compound & space group & system & method & remark & result \\
\hline
V$_9$Mo & C2/m, monoclinic & (100) facet, 12.2 Å film & PET-MAD-S 1.6 (machine-learned potential) & - & surface energy 3.0 J/m2 \\
Sc2TiB6 & P6/mmm & - & HSE & - & density of states within about 0.2 eV of the Fermi level 0.214 states/eV per atom \\
CrAlF$_6$ & R$\bar{3}$, rhombohedral & cadmium substitutional on aluminum (Cd$_{Al}$), 1 in 4 & HSE & - & calculated widest gap near the Fermi level 4.202 eV; calculated gap between filled and empty levels 0.000 eV; net spin moment of the cell 11 μB; largest spin moment on one atom 2.577 μB \\
CoCuSn4 & P4/mmm & (101) surface, 14.4 Å film & DFT-LDA & - & work function 4.5 eV \\
CuCo$_2$As$_2$O$_8$ & P$\bar{1}$, triclinic & (001) facet, 12.4 Å film & r²SCAN & - & largest spin moment on one atom 2.641 μB \\
TiIr2Al8 & Immm & Ru substituting for Ir, 1 in 6 & r²SCAN & - & substitution energy 0.9 eV \\
Au3InAl & P21/m & (100) surface, 10.8 Å film & r²SCAN-L & doubtful: the cells may differ in a second way, such as a distortion that only some of them made, so their differences needn't come from the stated change & density of states within about 0.2 eV of the Fermi level 0.282 states/eV per atom \\
RhZn & - & (110) slab, about 10 Å thick, with Ag for the outermost Rh & r²SCAN & - & work function 4.7 eV \\
BaSrRhGe & R3m, rhombohedral & magnesium substitutional on strontium (Mg$_{Sr}$), 1 in 7 & r²SCAN & - & lattice constant a 4.327 Å; lattice constant c 25.69 Å; mean distance from the doped site to its 6 nearest neighbours 2.841 Å; change in volume per atom -1.473 % \\
InGaSe$_2$ & P4/mmm, tetragonal & - & GGA-PBEsol & doubtful & energy of mixing from InSe and GaSe in the Fm-3m structure 17.89 meV/atom \\
TiMnIrGe & F$\bar{4}$3m, cubic & (110) facet, 8.4 Å film & GGA-PBEsol & - & net magnetic moment 0.3 μB/atom \\
Ba$_3$SrBi$_4$O$_{10}$ & Pmc2$_1$, orthorhombic & - & HSE & - & calculated band gap 3.3 eV \\
In4Ga3AlP8 & Cm & - & r²SCAN+rVV10 & - & calculated widest gap near the Fermi level 1.303 eV; calculated gap between filled and empty levels 1.303 eV \\
MgY$_2$Rh$_4$P$_3$ & C222, orthorhombic & arsenic substitutional on phosphorus (As$_{P}$) (8-fold site), 1 in 9 & r²SCAN & - & lattice constant a 5.545 Å; lattice constant b 5.546 Å; lattice constant c 10.74 Å; mean distance from the doped site to its 8 nearest neighbours 2.723 Å; change in volume per atom 0.831 % \\
Hf$_4$MoPd$_3$ & P4/mmm, tetragonal & - & GGA-PBEsol & - & bulk modulus 165 GPa \\
Pt$_3$Ni & R$\bar{3}$m, rhombohedral & (11$\bar{2}$0) facet, 6.8 Å film & HSE03 & doubtful & density of states within about 0.2 eV of the Fermi level 0.517 states/eV per atom \\
HfTi$_2$C$_3$ & I4/mmm, tetragonal & neutral vacant carbon site (Va$_{C}$) (next to 4 Hf and 2 Ti), 30-atom cell & r²SCAN & - & mean outward shift of the defect site's first shell of neighbours 0.067 Å; largest shift of a host atom 0.131 Å \\
CaRhSi & P4/nmm, tetragonal & indium substitutional on silicon (In$_{Si}$), 1 in 8 & HSE & - & density of states within about 0.4 eV of the Fermi level 0.384 states/eV per atom \\
Sc$_3$As$_2$S & Immm, orthorhombic & (010) facet, 5.3 Å film & HSE & doubtful: it includes the strain energy of another functional's geometry & surface energy 0.7 J/m2 \\
HfRhPtIn & I-4m2 & (100) surface, 6.3 Å film & GGA-PBEsol & - & work function 4.3 eV \\
AlBiSe & - & lead substitutional on bismuth (Pb$_{Bi}$) in a sheet, 1 in 12 & r²SCAN & - & work function 4.1 eV \\
Co$_5$PdNi$_6$ & Cmmm, orthorhombic & (010) facet, 10.4 Å film & GGA-PBEsol & - & density of states within about 0.2 eV of the Fermi level 1.302 states/eV per atom; spin polarisation near the Fermi level -75.97 %; largest spin moment on one atom 2.038 μB \\
BiAlO$_3$ & - & (100) slab, about 8 Å thick (on the ordered crystal's own axes), with Sc for the outermost Bi & GGA-PBEsol & - & electron affinity 3.3 eV \\
PtSe & P42/m & - & HSE & - & calculated band gap 1.0 eV \\
AlIn$_4$GaP$_4$As$_2$ & Cm, monoclinic & - & LAK & doubtful: it includes the strain energy of another functional's geometry & formation energy -0.5 eV/atom \\
Hf$_4$C$_2$SiGe & P$\bar{6}$m2, hexagonal & (11$\bar{2}$0) facet, 8.1 Å film & r²SCAN & - & surface energy 2.2 J/m2 \\
Y$_2$MnSe$_4$ & I4$_1$/amd, tetragonal & indium substitutional on manganese (In$_{Mn}$), 1 in 4 & GGA-PBEsol & doubtful: the moment doesn't fit the electron count, so bands are partly filled on this k-mesh & net spin moment of the cell 14.89 μB; largest spin moment on one atom 4.273 μB \\
BaCo$_2$Ge$_2$ & I4/mmm, tetragonal & - & DFT-LDA & - & density of states within about 0.2 eV of the Fermi level 0.391 states/eV per atom \\
CoNiCu2 & R3m & neutral Ni vacancy, 36-atom cell & r²SCAN & - & density of states within about 0.4 eV of the Fermi level 0.683 states/eV per atom; spin polarisation near the Fermi level -59.29 %; net spin moment of the cell 21.18 μB; largest spin moment on one atom 1.935 μB \\
Zn$_2$GeSiN$_4$ & I$\bar{4}$2m, tetragonal & neutral antisite silicon on the germanium sublattice (Si$_{Ge}$), 40-atom cell, from the pure elements & WC & doubtful: it includes the strain energy of another functional's geometry & formation energy -2.1 eV \\
BaPd$_2$Ag$_4$ & I4/mmm, tetragonal & (100) facet, 3.5 Å film & GGA-PBEsol & - & work function 4.6 eV \\
wolframite-type ScTaO4 & P2/c & Al substituting for Sc, 1 in 4 & MN12-SX & - & calculated widest gap near the Fermi level 5.870 eV; calculated gap between filled and empty levels 5.870 eV \\